At the r²SCAN+rVV10 with HSE06 band edges level, the selenium vacancy in CuInGeSe4 (I-4, no. 82) shows an emission FWHM at room temperature for hole capture in charge state -1 of 0.29 eV.
According to HSE06, Sb on Si's site next to Zn on Si's site in diamond cubic Si (Fd-3m) has a total magnetic moment in charge state 0 of 1 μB and a total magnetic moment in charge state -1 of 0 μB.
At the DD-RSH-CAM level, antimony substituting for tin in MgSnAsP (I212121, no. 24) shows an ε(+1/0) − Ev of 1.61 eV and an Ec − ε(+1/0) of 0.25 eV.
According to r²SCAN with HSE06 band edges, antisite tin on the strontium sublattice in Sr6SnO8 (Fm-3m, no. 225) (remark: further charges may be stable) has a zero-phonon transition energy for hole capture by the q = 0 defect of 2.17 eV, a Franck–Condon relaxation energy on hole trapping by the 0 charge state of 0.99 eV, a mean energy of the phonons coupled to hole capture by a centre of charge 0 of 47 meV, a classical barrier for nonradiative hole capture in charge state 0 of 0.35 eV, a free-to-bound emission peak (radiative hole capture, initial q = 0) of 1.18 eV and an emission FWHM at room temperature for hole capture in charge state 0 of 0.60 eV.
According to r²SCAN with HSE06 band edges, F on O's site in Li5AlO4 (Pbca) (site 8c at 0.23 0.24 0.75) has an emission FWHM at room temperature for hole capture in charge state 0 of 0.92 eV.
At the r2SCAN level, a Mg2CdO3(10-10) slab (P-3m1, no. 164) (O (out of MgO) termination above Mg (out of MgO) and CdO) shows a vertical relaxation of surface oxygen (negative towards the centre of the slab) of -0.22 angstrom.
According to r²SCAN with HSE06 band edges, N on O's site in BeSeO3·H2O (P212121) (site 4a at 0.09 0.09 0.08) has an ε(+1/0) − Ev of 0.41 eV, an Ec − ε(+1/0) of 6.17 eV, an ε(0/-1) − Ev of 2.30 eV and an Ec − ε(0/-1) of 4.28 eV.
At the r²SCAN+rVV10 level, CaS2O6 (R3, no. 146) shows an E_exfol of 8.2 meV/Å^2, an exfoliation energy per atom of 24 meV/atom, a monolayer ionization energy of 8.55 eV and a monolayer electron affinity χ of 2.06 eV.